r²SCAN+rVV10 gives tetragonal V8N(100)/skutterudite iridium triarsenide (100) (remark: this method failed a lab check: work of separation) a work of separation of 4.45 J/m².
r²SCAN+rVV10 with HSE06 band edges predicts that a vertical molybdenum disulfide/WSSe heterostructure of monolayers has an electron barrier from the lower sheet into the upper of -0.809 eV.
r²SCAN+U gives LiFeSi2O6 (P4_3) a formation energy of -2.63 eV per atom.
r²SCAN+rVV10 with HSE06 band edges gives a film of orthorhombic titanium monosilicide (210) on cubic calcium oxide (100) (remark: this method failed a lab check: a barrier's change between two metals on one substrate) an electron barrier of 1.55 eV and a hole barrier of 3.77 eV.
r²SCAN+rVV10 predicts that P63mc CdSe(10-10) on R-3c Al2O3(0001) has a work of separation of 0.925 J/m², a shortest distance across of 2.31 Å and an interface dipole of 1.80 eV.
r²SCAN+rVV10 with HSE06 band edges predicts that zinc-blende beryllium telluride (110) on an orthorhombic BaPdS2(010) substrate has a valence offset (film less substrate) of 1.03 eV and a conduction offset (film less substrate) of 2.21 eV.
r²SCAN+rVV10 predicts that Pt(001) on ZrO2(210) (polar orthorhombic hafnia structure) (remark: this method failed a lab check: a work of adhesion's change between two substrates) has a work of separation of 1.76 J/m², a work of adhesion (at most twice the metal's surface energy) of 1.76 J/m² and a contact angle of 107 degrees.
DFT-r2SCAN predicts that Ta6C2N (Pbcn) has a density of 15.26 g/cm³, an energy above competing phases of 21 meV/atom, a cohesive energy of 8.32 eV/atom and a states at Fermi level of 0.28 per eV per atom.